Formula, Method, Remark, "Log10 of the forward rate constant in s⁻¹ (200 °C, per site at unit coverages)", "Log10 of the forward rate constant in s⁻¹ (300 °C, per site at unit coverages)", "Log10 of the forward rate constant in s⁻¹ (400 °C, per site at unit coverages)", "Log10 of the backward rate constant in s⁻¹ (300 °C, per site at unit coverages)"
reaction of adsorbed H2 with adsorbed O to form adsorbed OH and adsorbed H on ruthenium (10-11), harmonic transition-state theory on RPBE//rev-vdW-DF2, -, 1.9, 3.8, 5.1, 3.8
elementary step Mo(C2H5)F4* + H* → MoF4* + C2H6* on Mo(110), harmonic transition-state theory on rev-vdW-DF2, this method missed its lab check on barriers, 0.3, 2.6, 4.1, 1.4